| compound | space group | system | method | magnetic moment [μB per atom] |
|---|---|---|---|---|
| MnNiP | P-62m | - | DFT-LDA | 0.71 |
| HfV2TiO8 | Pm | under 8 GPa pressure | DFT (PBEsol) | 0.17 |
| FeZnGeO4 | Pnma | - | r2SCAN meta-GGA | 0.00 |
| VOTe | Pmn21 | - | r2SCAN meta-GGA | 0.51 |
| rhombohedral perovskite lanthanum manganite | - | alternating spin-up and spin-down (0001) planes | DFT (PBEsol) | 0.20 |
| Fe2CoNi | Pmmm | uniaxial strain ε = -0.5% along [010] | DFT-LDA | 1.16 |
| TiReS3Se | P3m1 | (0001) biaxial strain, ε = -2% | PBE+D3(BJ) | 0.03 |
| MnP-type iron arsenide | - | (100) biaxial strain, ε = +1.5% | LAK | 0.00 |